Computed values

* CoNiSi6Ti (P3m1, no. 156), +2% uniaxial deformation along [11-20], cell otherwise fixed: PBE nearest-neighbor distance averaged over all atoms 2.340 Å, minimum distance from Ti to its nearest neighbors 2.618 Å, largest Ti–ligand distance in the first coordination shell 2.855 Å
* hcp Pd (P63/mmc), +6.75% shear strain between [1-100] and [0001]: PBEsol nearest-neighbor distance averaged over all atoms 2.702 Å, minimum distance from Pd to its nearest neighbors 2.702 Å, largest Pd–ligand distance in the first coordination shell 2.885 Å
* Pb2Pt (P-3m1, no. 164), in the unit cell of PtSb2: PBE+D3(BJ) nearest-neighbor distance averaged over all atoms 2.722 Å, average nearest-neighbor distance at the 3-coordinate Pb site 2.722 Å
* Os2Si3 (Pbcn), +3% biaxial strain in the (001) plane, other dimensions held: PBEsol nearest-neighbor distance averaged over all atoms 2.412 Å, minimum distance from Os to its nearest neighbors 2.400 Å, largest Os–ligand distance in the first coordination shell 3.143 Å
* MoS2Se2Sn (P3m1, no. 156), (0001) biaxial strain, ε∥ = +1.5%, ε⊥ = 0: r²SCAN+rVV10 nearest-neighbor distance averaged over all atoms 2.574 Å, minimum distance from S to its nearest neighbors 2.485 Å, largest S–ligand distance in the first coordination shell 2.589 Å
* Ge5SiN8 (R-3m), -3.6% uniaxial strain along [1-100], other dimensions held: r2SCAN nearest-neighbor distance averaged over all atoms 1.879 Å, minimum distance from Ge to its nearest neighbors 1.845 Å, largest Ge–ligand distance in the first coordination shell 1.979 Å
* HfSeTe, isolated sheet, in-plane εxx = εyy = +1%: PBEsol nearest-neighbor distance averaged over all atoms 2.726 Å, distance between the outermost atomic planes 3.304 Å, minimum distance from Te to its nearest neighbors 2.879 Å, largest Te–ligand distance in the first coordination shell 2.879 Å
* fcc cobalt: PBEsol nearest-neighbor distance averaged over all atoms 2.449 Å, lattice parameter a 3.463 Å, average nearest-neighbor distance at the 12-coordinate Co site 2.449 Å [lab value: a = 3.55 Å (fcc (β), 293 K)]
* silicon dioxide (SiO2) (P212121, no. 19), (100) biaxial strain, ε∥ = +1.5%, ε⊥ = 0: PBE nearest-neighbor distance averaged over all atoms 1.625 Å, minimum distance from O to its nearest neighbors 1.625 Å, largest O–ligand distance in the first coordination shell 1.626 Å
* Li2Se2V (Fmm2, no. 42), (001) biaxial strain, ε∥ = +2%, ε⊥ = 0: PBEsol nearest-neighbor distance averaged over all atoms 2.531 Å, minimum distance from V to its nearest neighbors 2.491 Å, largest V–ligand distance in the first coordination shell 2.535 Å
* gallium(II) sulfide (GaS) (P63mc, no. 186), +3.38% shear, axes [1-100] and [11-20]: PBE+D3(BJ) nearest-neighbor distance averaged over all atoms 2.331 Å, minimum distance from S to its nearest neighbors 2.331 Å, largest S–ligand distance in the first coordination shell 2.352 Å
* Pb4S2SeTe (R3m, no. 160), (0001) biaxial strain, ε∥ = -3%, ε⊥ = 0: PBE nearest-neighbor distance averaged over all atoms 3.009 Å, minimum distance from Pb to its nearest neighbors 2.962 Å, largest Pb–ligand distance in the first coordination shell 3.183 Å
* delta3-molybdenum mononitride, (0001) biaxial strain, ε∥ = +2%, ε⊥ = 0: PBE nearest-neighbor distance averaged over all atoms 2.162 Å, minimum distance from Mo to its nearest neighbors 2.149 Å, largest Mo–ligand distance in the first coordination shell 2.256 Å
* Ga3InP2Sb2 (R3m, no. 160), in the unit cell of InAl3P2Sb2: r2SCAN nearest-neighbor distance averaged over all atoms 2.483 Å, average nearest-neighbor distance at the 4-coordinate Ga site 2.549 Å
* CaPtZnGa (R3m), on the lattice of SrPtZnGa: PBEsol nearest-neighbor distance averaged over all atoms 2.692 Å, average nearest-neighbor distance at the 11-coordinate Ca site 3.321 Å
* Ge2Li2MgSn (R3m, no. 160), (0001) biaxial strain, ε∥ = +1.6%, ε⊥ = 0: PBE nearest-neighbor distance averaged over all atoms 2.704 Å, minimum distance from Sn to its nearest neighbors 2.691 Å, largest Sn–ligand distance in the first coordination shell 3.342 Å
* germanium monoselenide (GeSe), isolated sheet, uniaxial strain of +2.25% parallel to the shortest primitive vector, no Poisson relaxation: PBEsol nearest-neighbor distance averaged over all atoms 2.498 Å, distance between the outermost atomic planes 2.631 Å, minimum distance from Se to its nearest neighbors 2.498 Å, largest Se–ligand distance in the first coordination shell 2.690 Å
* CsCl-type RuSi (Pm-3m), +2% biaxial strain in the (001) plane, other dimensions held: PBE nearest-neighbor distance averaged over all atoms 2.576 Å, minimum distance from Si to its nearest neighbors 2.576 Å, largest Si–ligand distance in the first coordination shell 2.576 Å
* MoN2Zr (P-6m2, no. 187), (0001) biaxial strain, ε∥ = +3%, ε⊥ = 0: PBEsol nearest-neighbor distance averaged over all atoms 2.230 Å, minimum distance from Zr to its nearest neighbors 2.368 Å, largest Zr–ligand distance in the first coordination shell 2.368 Å
* Cl2NiO8, isolated sheet, in-plane εxx = εyy = -0.5%: PBEsol nearest-neighbor distance averaged over all atoms 1.510 Å, distance between the outermost atomic planes 6.333 Å, minimum distance from Ni to its nearest neighbors 2.027 Å, largest Ni–ligand distance in the first coordination shell 2.027 Å
* zinc(II) selenide (ZnSe) (P63mc, no. 186), in the unit cell of ZnS: PBEsol nearest-neighbor distance averaged over all atoms 2.320 Å, average nearest-neighbor distance at the 4-coordinate Se site 2.322 Å
* BaNb2O6Pb (P4mm, no. 99), (001) biaxial strain, ε∥ = +2%, ε⊥ = 0: PBEsol nearest-neighbor distance averaged over all atoms 2.187 Å, minimum distance from Nb to its nearest neighbors 2.014 Å, largest Nb–ligand distance in the first coordination shell 2.075 Å
* C4Hf2NbTi (C2/m, no. 12), (100) biaxial strain, ε∥ = +1.6%, ε⊥ = 0: r2SCAN nearest-neighbor distance averaged over all atoms 2.265 Å, minimum distance from Hf to its nearest neighbors 2.296 Å, largest Hf–ligand distance in the first coordination shell 2.334 Å
* CSeTiZn (R3m, no. 160), in the unit cell of ZnTiCS: PBE nearest-neighbor distance averaged over all atoms 2.054 Å, average nearest-neighbor distance at the 4-coordinate Se site 2.486 Å
* silver antimonate (AgSbO3) (R-3, no. 148), in the unit cell of NaSbO3: r2SCAN nearest-neighbor distance averaged over all atoms 2.041 Å, average nearest-neighbor distance at the 6-coordinate Ag site 2.444 Å
* alpha-calcium, -3% uniaxial deformation along [001], cell otherwise fixed: PBE nearest-neighbor distance averaged over all atoms 3.851 Å, minimum distance from Ca to its nearest neighbors 3.851 Å, largest Ca–ligand distance in the first coordination shell 3.909 Å
* niobium phosphide (NbP) (I41md, no. 109), (001) biaxial strain, ε∥ = +2%, ε⊥ = 0: PBEsol nearest-neighbor distance averaged over all atoms 2.546 Å, minimum distance from Nb to its nearest neighbors 2.546 Å, largest Nb–ligand distance in the first coordination shell 2.564 Å
* PtSb (P63/mmc), on the lattice of PtBi: PBE nearest-neighbor distance averaged over all atoms 2.849 Å, average nearest-neighbor distance at the 6-coordinate Sb site 2.912 Å
* MoTe4V, isolated sheet: PBEsol nearest-neighbor distance averaged over all atoms 2.664 Å, distance between the outermost atomic planes 3.684 Å, lattice parameter a 3.476 Å, cell parameter along the b axis 6.025 Å, average nearest-neighbor distance at the 3-coordinate Te site 2.691 Å
* SbP, sheet, +3% biaxial strain in its plane: PBE nearest-neighbor distance averaged over all atoms 2.488 Å, distance between the outermost atomic planes 2.405 Å, minimum distance from Sb to its nearest neighbors 2.588 Å, largest Sb–ligand distance in the first coordination shell 2.842 Å
* ordered NiGe0.25Si0.75 (R3, no. 146), (11-20) biaxial strain, ε∥ = -1.5%, ε⊥ = 0: PBEsol nearest-neighbor distance averaged over all atoms 2.340 Å, minimum distance from Si to its nearest neighbors 2.315 Å, largest Si–ligand distance in the first coordination shell 2.796 Å
* low-temperature 2H-barium manganite, +1% uniaxial deformation along [0001], cell otherwise fixed: PBEsol nearest-neighbor distance averaged over all atoms 2.071 Å, minimum distance from Ba to its nearest neighbors 2.762 Å, largest Ba–ligand distance in the first coordination shell 2.879 Å